O(2×1)/W(110) with threefold-hollow adsorption at θ_O = 0.5, surface W atom (bonded to 2 O and 10 W, and to C of the adsorbate; 1.1 Å below the adsorbate-free surface's top heavy atom) beside the adsorbed product of the step AlMe3 → AlMe2* + Me*, at a coverage of 0.88/nm²; r²SCAN on r²SCAN+rVV10 geometries (remark: the product may have lower forms); Bader charge of W (ground state): 0.76 e; Bader charge of W (with the core hole, counting its charge): 0.20 e
interstitial W in amorphous Si3N4, q = +3, average of the lowest-energy sites of the cells; r²SCAN (remark: a learned potential made the glass; the guest binds to a flaw of the glass in some cells); Bader charge of W: 1.85 e; net spin moment: 1 μB
W_Ti substitutional defect in amorphous TiB2, site-averaged; r²SCAN (remark: a learned potential made the glass); Bader charge of W: 0.73 e; Bader volume of W: 14.7 Å³; magnetic moment of W: 0 μB; distance from W to its nearest atom: 2.25 Å
titanium monosilicide (#62), vacancy-mediated migration of W, on the Ti site, paired with a V_Ti, axes b < c < a; r²SCAN; Bader charge of W (in the lowest state): 0.19 e; magnetic moment of W (in the lowest state): 0 μB; relaxation volume (in the lowest state): -5.4 Å³; shortest W-Si distance (in the lowest state): 2.53 Å; shortest W-Ti distance (in the lowest state): 3.14 Å